Task: estimate the a collision-limit estimate on PBE0-D3(BJ) with Lindemann falloff result for the gas-phase reaction RuO2 → RuO + O (remark: not checked against measurements; spin-orbit coupling is treated only roughly; the products need a change of spin).
Answer: log10 of the upper-bound rate coefficient in s⁻¹ (300 °C, 100 Pa N$_2$ buffer gas) -34.6

Task: estimate the a collision-limit estimate on r²SCAN-D4//PBE0-D3(BJ) with Lindemann falloff result for the gas-phase reaction SiF3N(CH3)2 → SiF3N(CH2)(CH3) + H (remark: not checked against measurements).
Answer: log10 of the upper-bound rate coefficient in s⁻¹ (300 °C, 100 Pa N$_2$ buffer gas) -16.4

Task: estimate the a collision-limit estimate on PBE0-D3(BJ) with Lindemann falloff result for the gas-phase reaction Al(CH3CH(CH2)CH3)2(CH3O) → Al(CH3CH(CH2)CH3)2 + CH3O (remark: not checked against measurements).
Answer: log10 of the upper-bound rate coefficient in s⁻¹ (300 °C, 100 Pa N$_2$ buffer gas) -22.8

Task: estimate the a collision-limit estimate on r²SCAN-D4//PBE0-D3(BJ) with Lindemann falloff result for the gas-phase reaction Rh(MeCp)(chd) → Rh(MeCp) + chd (chd: 1,3-cyclohexadiene) (remark: not checked against measurements; the products need a change of spin).
Answer: log10 of the upper-bound rate coefficient in s⁻¹ (300 °C, 100 Pa N$_2$ buffer gas) -11.3

Q: What does a collision-limit estimate on CCSD(T)//PBE0-D3(BJ) with Lindemann falloff give for the gas-phase reaction Al(N(CH3)2)(C2H5)2 → Al(C2H5)2 + N(CH3)2 (remark: not checked against measurements)?
A: The log10 of the upper-bound rate coefficient in s⁻¹ (300 °C, 100 Pa N$_2$ buffer gas) is -16.6.

Task: estimate the a collision-limit estimate on ωB97M-V//PBE0-D3(BJ) with Lindemann falloff result for the gas-phase reaction Hf(N(CH3)2)4 → Hf(N(CH3)2)3 + N(CH3)2 (remark: not checked against measurements).
Answer: log10 of the upper-bound rate coefficient in s⁻¹ (300 °C, 100 Pa N$_2$ buffer gas) -16.3

Q: What does a collision-limit estimate on CCSD(T)//PBE0-D3(BJ) with Lindemann falloff give for the gas-phase reaction CH3NHCH2CH2N(CH3)CH3 → CH3N(CH2)CH3 + CH3NHCH2 (remark: not checked against measurements)?
A: The log10 of the upper-bound rate coefficient in s⁻¹ (300 °C, 100 Pa N$_2$ buffer gas) is -7.1.

Task: estimate the transition-state theory on r²SCAN-D4//PBE0-D3(BJ) with Lindemann falloff result for the gas-phase reaction Co(Me-amd)2 → Co(Me-amd)(CH3) + CH3NCNCH3 (Me-amd: N,N'-dimethylacetamidinate) (remark: the same calculation in ωB97M-V missed its lab check on main-group rates; the saddle lies below the separated products; a ground state's spin is unsure; a bond opens before this saddle, over an unknown barrier).
Answer: log10 of the upper-bound rate coefficient in s⁻¹ (300 °C, 100 Pa N$_2$ buffer gas) -5.7

Task: estimate the a collision-limit estimate on ωB97M-V//PBE0-D3(BJ) with Lindemann falloff result for the gas-phase reaction Sc(MeCp)3 → Sc(MeCp)2 + MeCp (remark: not checked against measurements).
Answer: log10 of the upper-bound rate coefficient in s⁻¹ (300 °C, 100 Pa N$_2$ buffer gas) -5.7

Task: estimate the a collision-limit estimate on CCSD(T)//PBE0-D3(BJ) with Lindemann falloff result for the gas-phase reaction Al(CH3)2Br → Al(CH3)2 + Br (remark: not checked against measurements).
Answer: log10 of the upper-bound rate coefficient in s⁻¹ (300 °C, 100 Pa N$_2$ buffer gas) -24.2

Q: What does a collision-limit estimate on CCSD(T)//PBE0-D3(BJ) with Lindemann falloff give for the gas-phase reaction Ir(hfac)(CO)2 → Ir(CO)2 + hfac (hfac: hexafluoroacetylacetonate) (remark: not checked against measurements; spin-orbit coupling is treated only roughly)?
A: The log10 of the upper-bound rate coefficient in s⁻¹ (300 °C, 100 Pa N$_2$ buffer gas) is -20.7.

Q: What does a collision-limit estimate on r²SCAN-D4//PBE0-D3(BJ) with Lindemann falloff give for the gas-phase reaction CH3CH(CH3)CH2CH(CH3)CH3 → CH3CH(CH2)CH3 + CH3CHCH3 (remark: not checked against measurements)?
A: The log10 of the upper-bound rate coefficient in s⁻¹ (300 °C, 100 Pa N$_2$ buffer gas) is -7.7.

Q: What does a collision-limit estimate on r²SCAN-D4//PBE0-D3(BJ) with Lindemann falloff give for the gas-phase reaction cyclo[CH2CH2CH2CH2CHCH] → cyclo[CH2CH2CH2CHCHCH] + H (remark: not checked against measurements)?
A: The log10 of the upper-bound rate coefficient in s⁻¹ (300 °C, 100 Pa N$_2$ buffer gas) is -12.3.

Task: estimate the a collision-limit estimate on r²SCAN-D4//PBE0-D3(BJ) with Lindemann falloff result for the gas-phase reaction WO2F → WOF + O (remark: not checked against measurements).
Answer: log10 of the upper-bound rate coefficient in s⁻¹ (300 °C, 100 Pa N$_2$ buffer gas) -49.7

Task: estimate the a collision-limit estimate on ωB97M-V//PBE0-D3(BJ) with Lindemann falloff result for the gas-phase reaction MoO2I → MoOI + O (remark: not checked against measurements).
Answer: log10 of the upper-bound rate coefficient in s⁻¹ (300 °C, 100 Pa N$_2$ buffer gas) -39.3

Task: estimate the transition-state theory on ωB97M-V//PBE0-D3(BJ) with Lindemann falloff result for the gas-phase reaction Co(acac)2 → Co(acac)(CH3) + CH3C(O)CHCO (acac: acetylacetonate) (remark: this method missed its lab check on main-group rates; the saddle lies below the separated products; a bond opens before this saddle, over an unknown barrier).
Answer: log10 of the upper-bound rate coefficient in s⁻¹ (300 °C, 100 Pa N$_2$ buffer gas) -8.4

Q: What does a collision-limit estimate on ωB97M(2)//PBE0-D3(BJ) with Lindemann falloff give for the gas-phase reaction Ni(iPr-dad)2 → Ni(iPr-dad) + iPr-dad (iPr-dad: 1,4-diisopropyl-1,4-diazabutadiene) (remark: not checked against measurements; a ground state's spin is unsure; the products need a change of spin)?
A: The log10 of the upper-bound rate coefficient in s⁻¹ (300 °C, 100 Pa N$_2$ buffer gas) is 1.3.